Calculated properties

Q: What does DFT (PBEsol) give for anatase (TiO$_{2}$) (biaxially strained by -2% in the (100) plane)?
A: The lowest zone-center optical phonon frequency (negative if imaginary) is 106.1 cm-1.

Task: estimate the PET-OMat-S+D3(BJ) (machine-learned potential) result for ordered Mo$_{0.5}$W$_{0.5}$S$_{2}$ [#187].
Answer: lowest zone-center optical phonon frequency (negative if imaginary) 25.67 cm-1

Q: What does PBE+D3(BJ) give for ordered Ga$_{0.625}$Al$_{0.375}$Se [#156] (biaxially strained by -2% in the (0001) plane)?
A: The lowest zone-center optical phonon frequency (negative if imaginary) is 13.27 cm-1, the average high-frequency dielectric constant is 7.419 and the n$_{∞}$ (orientational average) is 2.724.

Q: What does DFT (PBE) give for rhombohedral Sb [#166] (-2.25% strain along the [1-100] axis, no transverse cell relaxation)?
A: The lowest zone-center optical phonon frequency (negative if imaginary) is 100.0 cm-1.

Task: estimate the DFT (PBEsol) result for tantalum phosphide (TaP) [#109] (uniaxial strain ∥ [100]: -1.5%).
Answer: lowest zone-center optical phonon frequency (negative if imaginary) 142.9 cm-1

Task: estimate the PET-OMAD-S (machine-learned potential) result for tungsten tantalum oxide (W$_{3}$TaO$_{8}$) [#10].
Answer: lowest zone-center optical phonon frequency (negative if imaginary) 88.91 cm-1

Q: What does DFT (PBEsol) give for cubic Cs3Sb [Fm-3m] (+2.4% uniaxial strain along [110])?
A: The lowest zone-center optical phonon frequency (negative if imaginary) is 36.08 cm-1.

Q: What does SevenNet-0 (machine-learned potential) give for intermetallic PtAgCu$_{2}$ [#12]?
A: The lowest zone-center optical phonon frequency (negative if imaginary) is 80.99 cm-1.